Computed values

Compound, System, Method, Remark, ⟨d_NN⟩ around Cl [Å], Cl displacement from the substitutional site [Å], Mean NN distance d_NN of the replaced atom (undoped host) [Å]
HfS2 (P-3m1) with 1.04% Cl substitution for S (3.1×10²⁰ cm⁻³), "bulk layered material, dopants in the neutral charge state, periodically repeated, pristine-host r2SCAN+rVV10 cell parameters, 3m point symmetry at the dopant site", r²SCAN+rVV10, not checked against measurements, 2.690, 0.00, 2.539